We ran PET-MAD-S 1.6 (machine-learned potential) on YLuF$_{6}$ (Fm-3m, #225) and found that its Voigt–Reuss–Hill shear modulus is 30.03 GPa, its VRH-averaged elastic modulus E is 80.28 GPa, its frequency of the highest optical mode at Γ in the computed cell is 602.7 cm-1, its ΔE$_{mix}$ vs. Pm-3m LuF$_{3}$ and Pm-3m YF$_{3}$ is 2.846 meV atom⁻¹ and its ν$_{VRH}$ is 0.337.
We ran r²SCAN on a Fe-for-Mo substitution (Fe$_{\mathrm{Mo}}$) (next to 8 Mo) in W$_{3}$Mo$_{5}$ (Im-3m, #229) (1 out of 20) (remark: doubtful) and found that its total spin magnetic moment of the cell is 3.268 μB.
When a S-for-P substitution (S$_{\mathrm{P}}$) (site 3 of 4) in AlB$_{3}$P$_{4}$ (R3m, #160) (1 out of 16) is calculated with r²SCAN, the computed energy gap between occupied and unoccupied states is 0.000 eV.
When SrPd$_{2}$Si$_{2}$(100) (I4/mmm, #139) (film thickness 6.4 Å) is calculated with r²SCAN, the DOS within ~0.2 eV of E$_{F}$ is 0.448 states/eV per atom.